Calculated properties

We ran r²SCAN on a (131)-oriented Mg2Rh3In surface in #65 and found that its surface energy is 1.68 J/m². When the (010) surface of BaMg2Cu in Cmcm is calculated with RPBE, the adsorption energy of H by RPBE is -0.477 eV, the adsorption energy of CO by RPBE is -0.70 eV and the adsorption energy of H less that of CO by RPBE is 0.22 eV. When ZrV3C in #62 is calculated with r²SCAN, the shear modulus is 95 GPa and the Young's modulus is 246 GPa. We ran r²SCAN on Mg8NiAl15O32 in #166 and found that its density is 3.66 g/cm³ and its cohesive energy is 6.04 eV/atom. We ran LDA on a dilute Zn solute in FeB-type TiSi in Pnma and found that its heat of solution of Zn is 0.52 eV, its heat of solution of Zn at saturation is 0.58 eV and its change of volume by one atom of Zn is 2.1 Å³. When Ag8Hg3Ge4MoTe8S8 in #1 is calculated with HSE, the calculated band gap is 0.00 eV. When BiZr2O2 in #164 is calculated with r²SCAN+rVV10, the formation energy is -2.24 eV per atom. When Ni at an interstitial site (Ni_i) in fergusonite lutetium niobate in #15 is calculated with r²SCAN, against HSE06's band edges, the defect's donor level, below the conduction-band bottom is 1.14 eV and the defect's deepest level, from the nearer band edge is 2.21 eV. We ran r²SCAN on a (11-20)-oriented Nb2Ni3Si surface in #194 and found that its surface energy is 2.56 J/m². We ran r²SCAN on a (111)-oriented Ni5Ge3 surface in #15 (spin polarisation off) and found that its surface energy is 1.61 J/m². We ran the study of a defect in DD-RSH-CAM (with r²SCAN's lattice and size correction) on vanadium incorporated on the Al sublattice in Ca11Al14O32 in #5 and found that its defect's donor level by DD-RSH-CAM, below the conduction-band bottom is 2.98 eV and its defect's deepest level by DD-RSH-CAM, from the nearer band edge is 2.98 eV. We ran r²SCAN on Ti4Ga2AlGe5 in #119 and found that its shear modulus is 85 GPa and its Young's modulus is 205 GPa.